When GeLiNO (space group Pca2<sub>1</sub>, no. 29) is calculated with HSE06@PBE, the theoretical smallest direct gap is 5.019 eV.
We ran DFT-PBEsol on Ti2InC (space group P63/mmc) (+1.5% biaxial strain in the (11-20) plane) and found that its density of states within about 0.2 eV of the Fermi level is 0.315 states/eV per atom, its energy relative to the unstrained cell is 6.050 meV/atom and its mean in-plane stress, positive in tension is 4.425 GPa.
We ran rigid-ion Morse (force field) on MnCr2O4 (space group I41md) (remark: doubtful) and found that its shear modulus (Hill average) is 59.56 GPa, its Young's modulus (Hill average) is 159.8 GPa, its Poisson's ratio (Hill average) is 0.341, its longitudinal speed of sound in a polycrystal is 7.171 km/s, its transverse speed of sound in a polycrystal is 3.520 km/s and its elastic Debye temperature is 529.1 K.
When ordered KCl<sub>0.5</sub>Br<sub>0.5</sub> (space group P4/mmm, no. 123) is calculated with SevenNet-0+D3(BJ) (machine-learned potential), the energy relative to the C2/m order is 5.544 meV/atom.